With DFT (PBEsol), we obtain for a two-dimensional crystal of CdSbO3 a max. Γ phonon freq. (computed cell) of 645.7 cm^-1.